Task: estimate the hybrid DFT (HSE06) result for Ac3Ni2AlO9 [#164].
Answer: computed band gap 0.00 eV

Task: estimate the r2SCAN+rVV10 result for KNp2Cl8 [#2].
Answer: computed band gap 0.00 eV

Q: What does hybrid DFT (HSE06) give for Cs2PbCeSe4 [P2/m]?
A: The computed band gap is 1.24 eV.

Task: estimate the hybrid DFT (HSE06) result for Ag2ZnO2 [#96].
Answer: computed band gap 1.31 eV

Task: estimate the hybrid DFT (HSE06) result for CeRePO [P4/nmm].
Answer: computed band gap 0.00 eV

Task: estimate the GW (G0W0@r2SCAN) result for HgBeTe2 [#122].
Answer: computed band gap 2.08 eV

Q: What does hybrid DFT (HSE06) give for Sr3BiMn2Ti2O12 [#12]?
A: The computed band gap is 1.88 eV.

Task: estimate the hybrid DFT (HSE06) result for Rb2MgO2 [#72].
Answer: computed band gap 3.98 eV

Q: What does r2SCAN+rVV10 give for K3Sc3CrTe8 [#166]?
A: The computed band gap is 0.00 eV.

Q: What does r2SCAN+rVV10 give for K3PuBr7 [Cm]?
A: The computed band gap is 0.34 eV.

Q: What does hybrid DFT (HSE06) give for FeAl2Se3S [#1]?
A: The computed band gap is 2.91 eV.

Q: What does hybrid DFT (HSE06) give for AgCd3Hf3F20 [#176]?
A: The computed band gap is 2.85 eV.

Task: estimate the GW (G0W0@r2SCAN) result for Ti3SnO8 [#71].
Answer: computed band gap 3.46 eV

Q: What does hybrid DFT (HSE06) give for NiRhO2 [#47]?
A: The computed band gap is 0.00 eV.

Q: What does r2SCAN+rVV10 give for NaTlCaCl4 [#74]?
A: The computed band gap is 4.64 eV.

Q: What does hybrid DFT (HSE06) give for CsKMnCl4 [#11]?
A: The computed band gap is 5.34 eV.

Task: estimate the hybrid DFT (HSE06) result for K2Ca2OsO6 [C2/m].
Answer: computed band gap 1.51 eV

Task: estimate the hybrid DFT (HSE06) result for MgTiN2 [#141].
Answer: computed band gap 0.75 eV

Q: What does hybrid DFT (HSE06) give for AgHg4F10 [#12]?
A: The computed band gap is 2.55 eV.

Q: What does hybrid DFT (HSE06) give for Sr2Mn2SnO8 [#12]?
A: The computed band gap is 3.33 eV.

Q: What does DFT (r2SCAN) give for La2AgF8 [#12]?
A: The computed band gap is 1.31 eV.

Q: What does hybrid DFT (HSE06) give for C19H17Cl2PPd [#2]?
A: The computed band gap is 3.46 eV.

Task: estimate the hybrid DFT (HSE06) result for Na2FeTcF8 [#65].
Answer: computed band gap 2.22 eV

Task: estimate the DFT (r2SCAN) result for CsTlTcF6 [#102].
Answer: computed band gap 2.83 eV